DFT results

HISS gives a regular As-As bond with added H and F near the interface of Al2O3 on As-terminated In0.5Ga0.5As(001) (1.2 Å into the In0.5Ga0.5As from interface 1, the upper As-terminated (001) face of In0.5Ga0.5As against Al2O3) (remark: one site in one model; one charge is only metastable; the defect moves or rebonds away from this site; includes a wider rearrangement of the stack; the same calculation in HSE06 missed its lab check) a thermodynamic charge transition level ε(+2/+1) referenced to the In0.5Ga0.5As valence band maximum of -0.19 eV.

DFT-HSE06 predicts that Ga_As point defect near the interface of a coherent In0.5Ga0.5As epilayer on InP(001) (at a depth of 3.8 Å in the In0.5Ga0.5As from interface 1, with 2 Ga + 2 In as nearest neighbors) (remark: one site in one model; this method missed its lab check) has a thermodynamic charge transition level ε(0/-1) referenced to the In0.5Ga0.5As valence band maximum of 0.44 eV, an E_c − E(0/-1), In0.5Ga0.5As of 0.08 eV, a thermodynamic charge transition level ε(0/-1) referenced to the InP valence band maximum of 0.90 eV and an E_c − E(0/-1), InP of 0.42 eV.